Simulation summary

- CuHfN₂ in P3m1: DFT-r2SCAN average DOS within approximately ±0.2 eV of the Fermi level 0.877 states/eV per atom, Fermi-surface average of vF 2.504 10⁵ m/s
- SrMgAg5 in I-4m2, +1.5% uniaxial strain along [001]: DFT-HSE06 average DOS within approximately ±0.2 eV of the Fermi level 0.376 states/eV per atom, E(ε) − E(0) 1.176 meV per atom, uniaxial stress (+ tensile, − compressive) 1.078 GPa
- La2Au in P-3m1, on the lattice of La2Ir: DFT-HSE06 average DOS within approximately ±0.2 eV of the Fermi level 1.271 states/eV per atom
- SnGe in P3m1, at 3 GPa: SCAN average DOS within approximately ±0.2 eV of the Fermi level 0.134 states/eV per atom